Q: What does rev-vdW-DF2 give for an adlayer of hfac on Cu(111) (1.41 nm² cell, hfac: hexafluoroacetylacetonate) (remark: a forced packing, past saturation)?
A: The φ (coverage 4.3 nm⁻²) is 6.86 eV and the average Bader charge per adsorbate at a coverage of 4.3 nm⁻² is -0.70 e.

Q: What does HSE06 + Boltzmann transport with a constant mean free path give for Ag2 As2 Ba1 [I4/mmm] (DFT-r2SCAN optimised crystal structure) (remark: the same calculation in r2SCAN missed its lab check; the mean Hall coefficient's sign depends on the scattering that is assumed)?
A: The low-field ordinary Hall constant at 295 K for a field applied along the a direction (positive if hole-like) is -8.10 ×10⁻¹⁰ m³/C, the ordinary weak-field Hall coefficient at 295 K with the field along the c axis (negative for electron-like carriers) is -9.90 ×10⁻¹⁰ m³/C and the ordinary Hall effect (OHE) coefficient averaged over orientations at 295 K (weak field, negative for electrons) is -8.70 ×10⁻¹⁰ m³/C.

Q: What does B2GP-PLYP-D3(BJ)//ωB97X-D3(BJ) give for the gas-phase dissociative ionization e⁻ + Al(nPr)Cl → Al(nPr) + Cl⁺ + 2 e⁻ (remark: not checked against measurements)?
A: The thermodynamic energy threshold E_thr at 0 K is 16.59 eV.

Q: What does scalar-relativistic r2SCAN give for an isolated pair of neutral Co and Kr atoms (lowest electronic state found, spin-unrestricted)?
A: The N↑ − N↓ at 0.25 Å separation is 1, the N↑ − N↓ at 0.3 Å separation is 1, the N↑ − N↓ at 0.35 Å separation is 1, the N↑ − N↓ at 0.4 Å separation is 5, the N↑ − N↓ at 0.45 Å separation is 5 and the N↑ − N↓ at 0.5 Å separation is 1.

Q: What does transition-state theory on ωB97M-V//r2SCAN+rVV10 give for the reaction O-H* + AlCl3 → O-AlCl2* + HCl at a full inhibitor layer of (dimethylamino)trimethylsilane (bound by SiMe3(NMe2) + H* → SiC3H9* + C2H7N; 2.8 per nm²) on a-SiO2 (4.1 OH/nm²) (1.45 nm² periodic slab, gas held at 10 Pa) (remark: not checked against measurements; one patch of a glass that a learned potential made; the slab has a lower form; with estimated vibrations)?
A: The log10 of net reaction events per site per second at 150 °C, disregarding competing reactions is -4.2, the log10 of net reaction events per site per second at 250 °C, disregarding competing reactions is -3.5 and the log10 of net reaction events per site per second at 350 °C, disregarding competing reactions is -2.9.

Q: What does PBEsol ΔSCF on r2SCAN geometries give for the O_i–Al_Zn pair in Ga1 In1 O4 Zn1 [P2/m] (Ga and Zn ordered in rows, charge -1, on the O site with 2 Ga at 1.89 to 1.90 Å and 2 Zn at 1.99 to 2.34 Å, atom: Al with 6 O at 1.76 to 2.27 Å, part of the defect) (remark: such values missed their lab check, which had only other elements)?
A: The Al 2p core-level binding energy shift relative to substitutional Al on the Ga site in charge state 0 is -1.14 eV.

Q: What does r2SCAN+rVV10 give for the tetragonal polymorph of HfO2 (P42/nmc) with silicon replacing 12.5% of the host cations (zero stress, one Hf28Si4O64 special quasirandom structure (SQS)) (remark: the tetragonal cell is distorted, and is tetragonal only on average)?
A: The average AIM (Bader) charge of Si is 3.31 e, the average AIM (Bader) charge of Hf is 2.73 e and the average AIM (Bader) charge of O is -1.40 e.

Task: estimate the r2SCAN + T-matrix and Boltzmann transport result for Sb_In in ZB InP (q = +1, 1 unpaired spin, defect density 1e20 cm⁻³, without phonon-carrier scattering) (remark: this method missed its lab check on dopants that give free carriers; the defect's scattering is probably a little low; leaves out scattering by the defect's spin or reorientation).
Answer: loss of lattice thermal conductivity (LTC) at 300 K 68 % and Δ(1/κ) at 300 K 33 m K/kW